Computed values

4H-SiC (space group P63mc), Nb on Si's site, 4H polytype, quasi-cubic (k) Si site, charge -1, 2 unpaired electrons, no free-carrier scattering, 1e20 defects/cm³, averaged over directions | r²SCAN + T-matrix and Boltzmann transport (remark: this method missed its lab check on dopants that give free carriers; the defect's scattering is probably a little low; leaves out scattering by the defect's spin or reorientation; rough, as its electronic state depends on the k-points) | lattice thermal conductivity at 300 K with defect scattering from force-constant changes only 236 W/m·K
Al4Sb3As (space group P-43m), interstitial Si, an ordered alloy | DD-RSH-CAM (remark: a lower state may be missing; spin-orbit coupling matters here, and is left out; this method missed its lab check) | E(2+/0) - E_VBM 1.06 eV | E_CBM - E(2+/0) 0.41 eV
MoP (molybdenum phosphide) (space group P-6m2), Si diffusion by exchange with a vacancy, occupying the P lattice site, associated with a missing P atom | optB86b-vdW on r²SCAN geometries (remark: not checked against measurements) | vacancy–solute binding energy, positive for attraction -0.02 eV
NbSi2 (space group P6222), free-standing 1.1 nm thick (0001) film, 5 atomic layers, 300 K, current along [10-10] | PBEsol + non-self-consistent spin-orbit coupling on rescaled r²SCAN geometries (remark: not checked against measurements) | ballistic conductance per unit width 7.57 G₀/nm | area-normalized ballistic conductance 0.537 ×10¹⁵ S/m² | ballistic conductance per area normalized to the bulk value 1.54 | conductivity normalised by its bulk value at the same constant τ 1.02
cubic yttrium(III) oxide, Si atom occupying an Y lattice site, at the Y site with 6 O neighbors (average distance 2.28 Å), spin moment 0 μB in the -1 charge state and 1 μB in the -2 charge state, with the -1 charge state in a metastable structure | DFT (r2SCAN) (remark: it has rearranged away from the named sites; such energies were too low in their lab check) | vertical photoionization energy for electron emission from charge state -2 1.65 eV
8-formula-unit BaTiO3 perovskite supercell with 1 Pb substituted for Ba, stress-free R3m crystal, a ≤ b ≤ c along the pseudocubic cell edges | DFT (PBEsol) (remark: not checked against measurements; the cell is polar, so this may be a frozen ferroelectric's response; includes local shifts around the defects) | ionic polarization P_ion (nominal charges) 24.7 μC/cm2
AuSn (space group P63/mmc), NiAs-type structure, in shear on (0001) along [2-1-10], other stresses relaxed | DFT (r2SCAN) (remark: this method missed its lab check; in r2SCAN an instability sets in before the peak) | ideal shear strength (first maximum of the true stress) 3.90 GPa | τ_ideal/G 0.141
Co(CH2CHCH2)(CO)3* ⟶ Co(CH2CHCH2)(CO)2* + CO* on Co/Si-terminated CoSi(100) with a CH2CHCH2 areal density of 2.6 per nm², simulation cell of 1.56 nm² in the surface plane | optB88-vdW//rev-vdW-DF2 (remark: the same calculation in rev-vdW-DF2 missed its lab check on clean surfaces' barriers; the barrier may be too high, as the path starts above the reactants' lowest state; the clean surface's value is doubtful) | transition-state energy relative to that on the clean surface, both referenced to the gas phase 1.01 eV
bare GaN(10-10), ordered monolayer of the phosphonic acid C11H25O3P (R-PO(OH)2 → RPO3H* + H*, R = undecyl, H* on a surface anion), 4.06 molecules per nm², 2 per cell | rev-vdW-DF2 (remark: this kind of calculation missed its lab check; protons moved, so the layer isn't quite the equation's product) | monolayer height, measured from the uncoated surface's highest atom to the molecules' highest atom with H omitted 13.4 angstrom
O interstitial near the amorphous Al2O3/amorphous SiO2 interface, 0.3 Å into the amorphous SiO2 from interface 2, bonded to 1 Al + 1 O + 1 Si at charge 0, bonded to 3 Al at charge -2 | HISS (remark: one site in one model; its depth differs with its charge; the same calculation in HSE06 missed its lab check) | (0/-2) charge transition level above the a-Al2O3 VBM 2.49 eV
Rh(acac)(CO)2* → Rh(CH3C(O)CHC(CH2)O)(CO)2* + H* on Rh(211) with 5.6 preadsorbed Al atoms per nm², 1.78 nm² cell, acac: acetylacetonate | harmonic transition-state theory on rev-vdW-DF2 (remark: this method missed its lab check on clean surfaces' barriers; may be too fast, as any rise to the separated fragments isn't counted) | base-10 logarithm of the reactive sticking coefficient at 300 °C 0.0
ferroelectric orthorhombic hafnium dioxide, Zr atom occupying a Hf lattice site adjacent to a Ta atom occupying a Hf lattice site, charge 0, spin 1/2, about C1 symmetry, nucleus: Ta with 7 O at 2.02 to 2.26 Å, part of the defect and with the most spin | hybrid DFT (HSE06) (remark: transition-metal guests' couplings missed their lab check; much of the isotropic part may be the PAW potential's error; the PAW potential made test molecules' isotropic parts too large; the electron may be partly the host's own; the orbital term is left out, and may be large; the isotropic part lacks core polarization; in a test radical the isotropic part was over 25% off the all-electron value) | ¹⁸¹Ta isotropic hyperfine constant a -474 MHz
amorphous indium-gallium oxide (3:1 In:Ga), O atom (neighbours Ga at 1.93 Å (which has 6 O), Ga at 1.98 Å (5 O), In at 2.24 Å (6 O), In at 2.27 Å (6 O)), melt-quench model no. 8, without defects, 1 eV smearing, energy calibration from the experimental ZnO peak position | r²SCAN with a full core hole (remark: such values missed their lab check; a learned potential made the glass) | rising-edge energy at 0.25 Mb in the O K-edge absorption spectrum 532.46 eV | centroid energy of the O K-edge absorption spectrum between 528 and 548 eV 538.88 eV | position of the 1st of 3 absorption peaks at the O K edge 534.4 eV | hν at the 2nd of 3 O K-edge absorption maxima 539.3 eV | hν at O K-edge XAS peak 3 of 3 541.0 eV
antiferrodistortive strontium titanium oxide, Ag atom occupying a Ti lattice site, charge -2, spin 1/2, about Ci symmetry, nucleus: Sr with 12 O at 2.54 to 3.13 Å, 3.41 Å from the atom with the most spin, mean of 4 alike | PBEsol on HSE06 geometries (remark: some of the distortion may be the host's own) | ⁸⁷Sr QCC (eQV_zz/h) -17.3 MHz | net spin within the atom's Voronoi cell -0.001 electrons
reaction Mo(CH2CHCH2)Cp(CO)2* → MoCp(CO)2* + CH2CHCH2* on Mo(110) precovered with 4.6 O per nm², simulation cell of 1.75 nm² in the surface plane | optB88-vdW//rev-vdW-DF2 (remark: the same calculation in rev-vdW-DF2 missed its lab check on clean surfaces' barriers; any barrier to entering the layer is left out) | transition-state energy referenced to the vapour-phase reactant -4.04 eV
one F atom on free-standing graphene with a four-atom hole (one C and its three neighbours) whose 6 rim atoms each carry one H, at the TS for diffusion through the layer | rev-vdW-DF2 on r²SCAN+rVV10 geometries | total m_spin 1 μB
wurtzite aluminum nitride (space group P6_3mc), Re atom occupying an Al lattice site, spin magnetic moments of 4 and 5 μB in charge states 0 and -1, respectively, metastable in charge state 0 | DD-r²SCAN (remark: such barriers missed their lab check, and real ones can be far lower) | electron capture barrier Eb (classical, CCD, initial charge state q = 0) 0.48 eV | Marcus barrier for electron capture in charge state 0 0.41 eV
Ni2Al3 (space group P-3m1), Sc migration by the vacancy mechanism, on Al's site, paired with a vacancy of Al | optB86b-vdW on r²SCAN geometries (remark: not checked against measurements; an upper bound; activation energies built on it missed their lab check) | migration barrier within the (001) plane 1.25 eV | Em (3D), upper bound 1.59 eV | maximum saddle-point energy of the dopant-moving jumps, with the lowest dopant–vacancy pair as zero 0.26 eV
ZnMgO2 (space group Pmc2_1), Zr atom occupying a Zn lattice site, ordered structure, atoms exchanged with the bulk elements | r²SCAN with HSE06 band edges (remark: an unsure finite-size correction; not checked against measurements) | formation energy for EF in the middle of the band gap -4.94 eV | thermodynamically stable charge state at EF = E_VBM + Eg/2 2 e
H/β-Si3N4(10-10) (4.5 adatoms per nm² on the initially bare surface), removal of one surface atom as NH3(g), lateral cell area of 1.32 nm² | r²SCAN+rVV10 (remark: not checked against measurements; a rebuilt layer, which a real surface needn't reach; an upper bound) | energy cost of removal at the easiest site found, with any ligands abstracted from the surface 5.41 eV
PtAl2 (platinum dialuminide) (space group Fm-3m), Bi diffusion by exchange with a vacancy, substitutional on the Al site, paired with an Al vacancy, chemical potentials limited by the elemental phases or spontaneous vacancy formation, competing compounds neglected | PBEsol on r²SCAN geometries (remark: the same calculation in r2SCAN missed its lab check; diffusion in real samples may be far faster) | Pt-rich activation energy for diffusion via equilibrium vacancies 1.67 eV | Al-rich activation energy for diffusion via equilibrium vacancies 2.97 eV
hydroxylated α-Al2O3(0001) slab carrying 15.3 bridging OH groups per square nanometer of surface, C atom (in a molecule with no bond to the surface; bonded to 3 C and Pt) of intact adsorbed Pt(MeCp)Me3, areal coverage of 0.73 per square nanometer | HSE06 ΔSCF on r²SCAN+rVV10 geometries (remark: its lab check passed, but had no case like this) | C 1s core-level binding energy (CLBE, from the surface's pre-adsorption vacuum level, aligned to one measured peak) 289.81 eV
OH-terminated α-cristobalite SiO2(101) with 4.9 single Si-OH groups per nm², band of the antisymmetric C-H stretch of CH2 bonded to C and O (the lower in wavenumber of 2 such; one mode per cell) at the reacting site after the step O-HfCl3* + glycol → O-HfCl2(OCH2CH2OH)* + HCl (earlier: HfCl4 binds at O-H and loses Cl as HCl), lateral cell size 1.6 nm² | DFT (PBEsol) (remark: not checked against measurements; another conformer than in r2SCAN+rVV10; the product may have lower forms; rough, from few k-points) | infrared band strength per cell, summed over the two in-plane axes 780 km/mol
F diffusion along the coincidence interface of Cu(111) with N-terminated WC-type TaN(0001), matched at 4:3 surface cells, rotated by 30°, TaN strained by -0.6% and -0.6% | DFT (PBEsol) (remark: the same calculation in r2SCAN missed its lab check; an idealized interface) | relative stability of substitutional F (energy above the lowest-energy F state there) 0.00 eV | energy difference between the substitutional F–vacancy pair on Cu sites and the most stable state of F there 0.42 eV
amorphous phase of In-Ga-Zn-O with 2:3:1 cation stoichiometry, In atom (with a share of the trapped electrons; neighbours O at 2.09, 2.27, 2.30, 2.46 and 2.50 Å; nearest metal In at 2.85 Å; 2.3 Å from the defect) at an O vacancy (charge 0; the missing O was bonded to 3 In and 1 Ga; nearest metals In at 1.7 Å, In at 2.3 Å, Ga at 2.5 Å, Ga at 2.8 Å and In at 2.8 Å) | DFT (r2SCAN) (remark: a learned potential made the glass) | s-electron gain inside the atomic sphere vs. the same atom with no defect 0.13
Pt on Ta's site in amorphous Ta39Al14N47, mean over sites | DFT (r2SCAN) (remark: not checked against measurements; a learned potential made the glass) | substitution energy relative to bulk Pt and bulk Ta 1.39 eV
vacancy on the Si site near the interface of the HfO2/SiO2 layers on Si(110), 4.4 Å inside the Si from Si/SiO2 interface 1 (top (110) face of Si), site with 4 bonds to Si | DFT (r2SCAN) (remark: one site in one model; a nearby site is lower; a lower state of another sort isn't counted; the same calculation in HSE06 missed its lab check) | spacing of the (q/q−1) and (q+1/q) charge transition levels, U_eff = ε(q/q−1) − ε(q+1/q), at q = +1 0.23 eV | spacing of the (q/q−1) and (q+1/q) charge transition levels, U_eff = ε(q/q−1) − ε(q+1/q), at q = 0 0.50 eV | spacing of the (q/q−1) and (q+1/q) charge transition levels, U_eff = ε(q/q−1) − ε(q+1/q), at q = -1 0.31 eV
one H2O molecule on free-standing graphene with a four-atom hole (one C and its three neighbours), at the TS for diffusion through the layer | r²SCAN+rVV10 | centre-of-mass distance to the sheet's mid-plane 0.00 angstrom | in-plane distance from the molecule's centre of mass to the defect centre 0.03 angstrom | acute angle between the line from the molecule's O to the mean of its H and the sheet's normal 90 degrees | molecular Bader charge 0.02 e | min. r(O_mol···C_sheet) 2.26 angstrom | min. r(H_mol···C_sheet) 2.04 angstrom
amorphous indium-zinc oxide (2:1 In:Zn), metal with a share of the trapped electrons at an O vacancy holding one H (charge -1; with two electrons trapped on metals) | HSE06 on r²SCAN geometries (remark: such values missed their lab check; a learned potential made the glass; most sites may ionize in a larger cell; some sites aren't minima in HSE06; some sites include a lasting rearrangement of the glass; most sites are probably less stable than at charge +1) | mean absolute ⁶⁷Zn quadrupolar coupling constant C_Q over 5 sites where that atom is Zn 20.9 MHz | lower end of the range of ⁶⁷Zn C_Q magnitudes across 5 sites occupied by zinc 10.3 MHz | max abs(C_Q) of ⁶⁷Zn over 5 sites where the atom is Zn 30.4 MHz | 1σ dispersion in the magnitude of C_Q (e²qQ/h) for ⁶⁷Zn over 5 zinc sites 8.7 MHz
CuAl2 (space group I4/mcm), V on Cu's site | RPBE on r²SCAN geometries (remark: not checked against measurements) | heat of solution of vanadium (references: bulk V and bulk Cu) 1.05 eV
regular Si-N bond close to the interface between nitrided SiO2 and polar-face 4H-SiC, 1.6 Å into the amorphous SiO2 from interface 1, the Si face, (0001), of 4H-SiC against nitrided SiO2, total charge 0, reaction: Si-N + HF → Si-F + H-N | HISS + transition-state theory with a kT/h prefactor (remark: one path at one site in one model; may include a change elsewhere in the stack; not checked against measurements) | common logarithm of the forward rate coefficient in s⁻¹, with zero-point correction, at 125 °C -2.2 | common logarithm of the forward rate coefficient in s⁻¹, with zero-point correction, at 400 °C 4.2 | log10 of the ZPE-corrected reverse rate constant in s⁻¹ at 125 °C -3.9 | log10 of the ZPE-corrected reverse rate constant in s⁻¹ at 400 °C 3.2
amorphous In-Ga-Zn oxide (In:Ga:Zn = 1:4:1), O atom (bonded to 3 Ga; 3.89 Å from the defect) at interstitial H (charge +1; as a hydroxyl; nearest metals Ga at 2.4 Å, Ga at 2.4 Å, Ga at 2.8 Å, Zn at 2.9 Å and Ga at 3.0 Å) | DFT (r2SCAN) (remark: not checked against measurements; a learned potential made the glass; without the cell's charged background, about 0.2 eV higher per unit of positive charge; with the core hole its sign may differ) | O 1s BE shift (initial state only) vs. mean O BE of the defect-free film 0.53 eV | O 1s BE shift (initial state only, same atom, defective minus pristine) -0.05 eV